Q: What does PBE give for a nanosheet of WMoS₄ (+0.5% uniaxial strain in its plane, at right angles to a shortest lattice vector)?
A: The vacuum work function is 5.79 eV.

Q: What does PBEsol give for a nanosheet of Re₂SSe₃ (remark: doubtful)?
A: The vacuum work function is 4.16 eV.

Task: estimate the PBEsol result for a nanosheet of NbTe₂.
Answer: vacuum work function 5.03 eV

Q: What does r²SCAN give for a sheet of TaWSe4?
A: The vacuum work function is 5.44 eV.